DFT results

## interface of KTa<sub>x</sub>Sb<sub>1−x</sub>O<sub>3</sub> (x = 0.25) with KTaO<sub>3</sub>, coherently strained to (001)-oriented KTa<sub>0.25</sub>Sb<sub>0.75</sub>O<sub>3</sub>
a dielectric-dependent hybrid + SOC results
barrier height for holes going from KTa<sub>0.25</sub>Sb<sub>0.75</sub>O<sub>3</sub> to KTaO<sub>3</sub>: -0.275 eV
calculated E<sub>g</sub>(KTa<sub>0.25</sub>Sb<sub>0.75</sub>O<sub>3</sub>): 3.13 eV
calculated E<sub>g</sub>(KTaO<sub>3</sub>): 3.79 eV